{"compound": "BaLa2Cu", "space_group": "R-3m", "method": "r2SCAN meta-GGA", "density of states within about 0.2 eV of the Fermi energy [states/eV per atom]": 1.513, "Fermi velocity averaged over the Fermi surface [10⁵ m/s]": 1.896}